crystal  case  method  remark  result
clean Cu(111) single-crystal surface  ordered monolayer of the sulfonic acid C18H38O3S (R-SO3H → RSO3* + ½ H2, R = octadecyl), surface density 3.64 molecules per nm², 1 in each cell  BEEF-vdW on rev-vdW-DF2 geometries  not checked against measurements  reaction energy per molecule relative to the uncoated surface and gas-phase molecules (negative = favorable) -1.59 eV; work function Φ of the uncoated substrate 4.98 eV
clean W(110) single-crystal surface  ordered monolayer of the phosphonic acid C18H39O3P (R-PO(OH)2 → RPO3* + H2, R = octadecyl), surface density 4.04 molecules per nm², 2 in each cell  r2SCAN+rVV10 on rev-vdW-DF2 geometries  not checked against measurements  reaction energy per molecule relative to the uncoated surface and gas-phase molecules (negative = favorable) -5.01 eV; work function Φ of the uncoated substrate 5.02 eV
pristine (001) facet of monoclinic-phase HfO₂  ordered monolayer of the amine C6H7N (R-NH2 → RNH2*, R = phenyl), surface density 2.53 molecules per nm², 2 in each cell  r2SCAN+rVV10 on rev-vdW-DF2 geometries  not checked against measurements; includes a rearrangement of the surface  reaction energy per molecule relative to the uncoated surface and gas-phase molecules (negative = favorable) -1.99 eV
bare Mo(110)  ordered monolayer of the carboxylic acid C3H6O2 (R-COOH → RCOO* + ½ H2, R = ethyl), 4.09 molecules per nm², 2 per cell  rev-vdW-DF2  not checked against measurements; a carboxylate has bent over, and binds through its carbon too  reaction energy per molecule relative to the uncoated surface and gas-phase molecules (negative = favorable) -2.39 eV; ΔE_rxn per unit area (vs uncoated surface + gas, negative if exothermic) -9.8 eV/nm²
clean Co(0001) single-crystal surface  ordered monolayer of the thiol C11H24S (R-SH → RS* + ½ H2, R = undecyl), surface density 3.81 molecules per nm², 1 in each cell  rev-vdW-DF2  not checked against measurements  reaction energy per molecule relative to the uncoated surface and gas-phase molecules (negative = favorable) -2.56 eV; ΔE_rxn per unit area (vs uncoated surface + gas, negative if exothermic) -9.8 eV/nm²; work function Φ of the uncoated substrate 5.22 eV
pristine (001) facet of monoclinic-phase WO₃  ordered monolayer of the thiol C11H24OS (R-SH → RS* + H*, R = 11-hydroxyundecyl, H* on a surface anion), surface density 3.69 molecules per nm², 2 in each cell  optB88-vdW on rev-vdW-DF2 geometries  not checked against measurements; protons moved, so the layer isn't quite the equation's product  reaction energy per molecule relative to the uncoated surface and gas-phase molecules (negative = favorable) -2.39 eV
anatase-type TiO₂ with a clean exposed (101) plane  ordered monolayer of the thiol C8H18S (R-SH → RS* + H*, R = octyl, H* on a surface anion), surface density 2.58 molecules per nm², 1 in each cell  r2SCAN+rVV10 on rev-vdW-DF2 geometries  not checked against measurements; protons moved, so the layer isn't quite the equation's product  reaction energy per molecule relative to the uncoated surface and gas-phase molecules (negative = favorable) -1.46 eV
hydroxylated (0001) surface of α-quartz SiO₂ (geminal silanols, 9.7 OH/nm²)  ordered monolayer of the silanetriol C11H24O3Si (O-H* + R-Si(OH)3 → O-Si(OH)2R* + H2O, R = undec-10-enyl), surface density 3.25 molecules per nm², 2 in each cell  BEEF-vdW on rev-vdW-DF2 geometries  not checked against measurements; the silanes aren't cross-linked; includes a rearrangement of the surface  reaction energy per molecule relative to the uncoated surface and gas-phase molecules (negative = favorable) -0.84 eV